First-principles data

crystal  symmetry  case  functional  remark  calculated widest gap near the Fermi level [eV]  calculated gap between filled and empty levels [eV]
trigonal Sc₃Ga₂Al₃N₈  P3m1  Zn dopant on a Ga site (site 2 of 2), 1/6 substitution  r2SCAN+rVV10  doubtful: the moment doesn't fit the electron count, so bands are partly filled on this k-mesh  2.705  0.000